Simulation summary

monoclinic ZrO2 [P21/c], Fe on Zr's site, charge +2, spin 3, about C1 symmetry, nucleus: Zr with 7 O at 2.04 to 2.28 Å, 3.13 Å from the atom with the most spin / DD-PBE0 on HSE06 geometries (remark: hardly checked against measurements for such a metal; the isotropic part is numerically unsure by about 3 MHz; the isotropic part lacks core polarization) / ⁹¹Zr isotropic hyperfine coupling constant -2.56 MHz
ordered Hf0.5Zr0.5O2 [Pc], Al_Zr, polar orthorhombic phase, Hf and Zr in alternate (001) planes, charge +1, spin 1, about C1 symmetry, nucleus: Zr with 7 O at 2.00 to 2.51 Å, 2.51 Å from the atom with the most spin / r²SCAN on HSE06 geometries (remark: a lower, rearranged state exists; the isotropic part is numerically unsure by about 3 MHz; the isotropic part lacks core polarization; in a test radical the isotropic part was over 25% off the all-electron value) / ⁹¹Zr isotropic hyperfine coupling constant 2.60 MHz